Computed values

* (100)-oriented tetragonal Cs2CdGeTe4 surface in I-42m, film thickness 18.0 Å: LDA ionisation energy 5.30 eV